Calculations on the AlAs-on-GaAs stack (GaAs strain −0.5%, cation-first sequence) with r2SCAN (remark: positive if it keeps its carrier in the second material) yield a valence-band discontinuity ΔEV of 0.455 eV and a ΔEc of 0.291 eV.